Calculated properties

When tetrakis(ethylmethylamido)hafnium adsorbed on amorphous SiO₂ with 4.1×10¹⁴ OH/cm² (cell footprint 1.45 nm², gas pressure set to 10 Pa) is calculated with transition-state theory on r²SCAN+rVV10 (remark: not checked against measurements; one patch of a glass that a learned potential made; the slab has a lower form), the lg θeq for molecular adsorption at 250 °C, with no reactions considered is -4.9. We ran r2SCAN on an O atom (bonded to 2 Ga and 1 Zn; 2.82 Å from the defect) at interstitial H (charge -1; as a hydroxyl; nearest metals In at 2.4 Å, Zn at 2.5 Å, Ga at 2.6 Å, Zn at 2.9 Å and In at 3.0 Å) in am-InGaZnO₄ (remark: not checked against measurements; a learned potential made the glass; the structure isn't a minimum in HSE06; it may ionize in a larger cell; metals trap two of the electrons, and in HSE06 such forms are almost never as stable as charge +1; without the cell's charged background, about 0.2 eV higher per unit of positive charge; with the core hole its sign may differ) and found that its O 1s XPS binding energy shift (initial-state approximation) referenced to the mean of all O sites in the defect-free film is 0.19 eV and its change in the atom's initial-state O 1s binding energy on introducing the defect is -0.28 eV. We ran r²SCAN ΔSCF on r²SCAN+rVV10 geometries on an S atom (in CH3O3S; bonded to 3 O and C) of reacted MeSO3H (split into CH3O3S (on Ru) and H (on O)) on O-precovered Ru(0001) (0.25 ML, hcp sites, 2×2) (0.99 nm⁻² coverage) (remark: its lab check passed, but had no case like this; other products may be lower) and found that its BE(S 2p3/2) relative to the Fermi edge with single-line experimental calibration is 168.51 eV. When an unsupported 8-cation-layer (110) slab cleaved from ferroelectric o-HfO₂ (Pca21) (polar axis along c, 3 HF adsorbed on each surface per 36 Å² cell) is calculated with PBEsol on r²SCAN+rVV10 geometries (remark: not checked against measurements; sensitive to the arrangement of H), the size of the vacuum-level shift from one face to the other is 0.00 eV.